According to DFT-r2SCAN, monoclinic In3 K1 Pt2 (C2/m, monoclinic) has a bulk modulus K of 70 GPa.

According to derived from HSE06, and from the study of doping limits (r2SCAN, against HSE06's band edges), Ga2GeSe (I-42d) has a width of the Fermi-level window between the doping limits of 0.82 eV.